Formula & Case & Method & Density of states within about 0.2 eV of the Fermi level [states/eV per atom] \\
\hline
BaPdInSn₂ & film, in (100) orientation,, ~10 Å thick, indexed on the ordered crystal's axes, outermost In replaced by Al & PBEsol & 0.598 \\